Cl/RuAl(110) adlayer system with atomic Cl on the mixed Al/Ru termination (cell cross-section 1.01 nm^2) was studied in rev-vdW-DF2 (remark: at best metastable in rev-vdW-DF2; a forced packing, past saturation; lies above a mixture of thinner and denser layers in rev-vdW-DF2), where its work function (12.8 per nm²) equals 6.04 eV and its mean Bader charge per adsorbate (12.8 per nm²) equals -0.53 e.
Within r2SCAN+rVV10 + transition-state theory with a kT/h prefactor, a Si DB (back bonds: 2 Ge, 1 O) near the HfO2/SiO2/Si0.75Ge0.25(001) interface (Si0.75Ge0.25 pseudomorphic to Si) (0.4 Å into the Si0.75Ge0.25 from interface 4, the lower (001) face of Si0.75Ge0.25 against SiO2, total charge 0, reaction: among the atoms of Si• + H2S, a step that breaks Hf-S and forms Si-S and Hf-H) (remark: one path at one site in one model; a more direct path may be much lower; not checked against measurements) is found to have a log10 of the zero-point-corrected forward rate per second (at 125 °C) of 5.9, a log10 of the zero-point-corrected forward rate per second (at 400 °C) of 9.0, a log10 of the zero-point-corrected reverse rate per second (at 125 °C) of 10.1 and a log10 of the zero-point-corrected reverse rate per second (at 400 °C) of 11.5.
low-density a-InGaZnO4 (5.53 g/cm³) with interstitial H (q = -1, hydroxyl with O–Zn = 1.93 Å and O–Ga = 1.96 Å, next O at 1.83 Å from H) was studied in DFT-r2SCAN (remark: a learned potential made the glass; this method's wavenumbers just missed their lab check), where its harmonic O-H stretch wavenumber equals 3388 cm-1, its O-H bond length equals 0.981 Å and its Bader charge of H equals 0.61 e.
CH2NCCH* dissociation to CH2NCC* + H* on the NiSi(111) surface exposing both Ni and Si was studied in r2SCAN+rVV10//rev-vdW-DF2 (remark: not checked against measurements), where its reaction energy (each species adsorbed separately) equals 0.30 eV.
Within DFT-HSE06, gold at the zinc position (Au_Zn) in OZn (charge +2, spin 1/2, about Cs symmetry, nucleus: O with 3 Zn at 1.95 to 2.06 Å and 1 Au at 2.01 Å, 3.48 Å from the atom with the most spin, mean of 2 alike) is found to have an isotropic ¹⁷O hyperfine coupling a of -4.02 MHz, an axial ¹⁷O hyperfine coupling b (A∥ = a + 2b) of -9.37 MHz, a quadrupole coupling eQVzz/h of ¹⁷O of -6.51 MHz, a field-gradient asymmetry η of 0.33, a net spin on the atom (in its Voronoi cell) of 0.047 electrons and a net s spin on the atom (in its PAW sphere) of 0.001 electrons.
Within r2SCAN on r2SCAN+rVV10 geometries, Ta dopant on the Hf site at the 180° (010) domain wall in orthorhombic Pca2_1 Hf0.5Zr0.5O2 (Pbca-type DW (tetragonal-mode reversal, no polar-layer shift), alternating (001) cation planes, charge state +1, defect site (0, 0, 0) of the nonpolar parent, 53 Å² of DW per defect, DW migration with O crossing the cation plane) (remark: not checked against measurements; uncorrected for its images' field, which can attract the wall) is found to have a barrier for the wall to step through the defect (easier direction) of 0.859 eV, a barrier for the wall to step through the defect (harder direction) of 0.862 eV, a highest overall climb for the wall to pass the defect (easier direction) of 0.902 eV and a highest overall climb for the wall to pass the defect (harder direction) of 0.903 eV.
Within r2SCAN+rVV10, the reaction O-H* + AlBr3 → O-AlBr2* + HBr (first ligand exchange) on OH-terminated α-Al2O3(0001) with a bridging-OH coverage of 15.3 per nm² (periodic surface cell, 1.37 nm²) is found to have a H-Br distance at the transition state (a bond that the reaction forms) of 1.54 Å, a Al-O distance at the transition state (a bond that the reaction forms) of 1.81 Å, a O-H distance at the transition state (a bond that the reaction breaks) of 1.55 Å, a Al-Br distance at the transition state (a bond that the reaction breaks) of 3.32 Å and a lower bound on the transition state's imaginary frequency of 136 cm-1.
the gas-phase dissociative electron attachment e⁻ + Ge(NMe2)4 → Ge(NMe2)3 + NMe2⁻ was studied in PBE0-D3(BJ)//ωB97X-D3(BJ) (remark: not checked against measurements), where its thermochemical threshold energy at 0 K equals 2.50 eV.